Q: What does r2SCAN+U give for K$_{4}$CoO$_{4}$ (P4$_{2}$/nmc, no. 137) (300 K)?
A: The 100 × F$_{cubic}$/F$_{harmonic}$ at classical thermal displacements is 25, the percent of heat-carrying phonon scattering due to four-phonon processes is 13 and the percentage of κ$_{lat}$ carried by phonon coherences is 25.